Computed values

We ran phonons alone in r2SCAN, at 300 K on intermetallic CuIn2 (space group P4/mmm) and found that its electronic mean free path ℓ at T = 300 K calculated with r²SCAN is 10.3 nm.

When BiSn2Se3Br (space group Cm) is calculated with hybrid DFT (HSE06), the computed band-gap energy is 0.84 eV.